Simulation summary

Compound, Space group, Case, Theory, Remark, Result
"initially bare α-quartz SiO2(0001), closed by siloxane bridges, after replacing 4.9 O per nm² by S", -, 1.44 nm^2 surface supercell, r2SCAN+rVV10, -, "pre-modification mean Bader charge, lifted surface Si bonded to 2 added S 3.35 e; mean Bader charge after the modification, lifted surface Si bonded to 2 S of the added atoms 3.08 e; average length on the unmodified surface of the back bonds to O that stay intact, for surface Si later lifted and bonded to 2 added S 1.606 angstrom; mean intact Si–O back-bond length after modification for a raised surface Si atom bound to 2 added S 1.627 angstrom"
monoclinic HfO2, P21/c, "F on O's site next to Nb on Hf's site, charge -1, spin 1/2, on the O site with 3 Hf at a mean 2.08 Å, about C1 symmetry, nucleus: Hf with 7 O at 2.01 to 2.29 Å, 4.01 Å from the atom with the most spin", DD-PBE0 on HSE06 geometries, this charge is never the stable one, Voronoi spin population of the atom 0.004 electrons